DFT results

formula	system	method	remark	result
Cl on O's site in amorphous InGaZnO4 (cooled at 3 K/ps)	at an O site originally bonded to Ga at 1.89 Å, Ga at 1.89 Å, Ga at 1.92 Å, Fermi level at the conduction band minimum, against ½Cl2 and ½O2	HISS	a learned potential made the glass; not checked against measurements; one site in one model; includes a lasting rearrangement of the glass	E_form, charge state +1 2.06 eV; E_form, charge state -1 3.02 eV
gas-phase dissociative electron attachment e⁻ + WOCl4(NCMe) → WOCl3(NCMe)⁻ + Cl	NCMe: acetonitrile	PBE0-D3(BJ)//ωB97X-D3(BJ)	not checked against measurements; a ground state's spin is unsure	thermodynamic threshold energy at 0 K 0.72 eV